First-principles data

[r2SCAN] Au5Zn3 (P4/mmm), at 20 GPa (remark: doubtful): lattice constant a = 3.077 Å, lattice constant c = 12.21 Å, longest distance from Au to its first shell of neighbours = 3.212 Å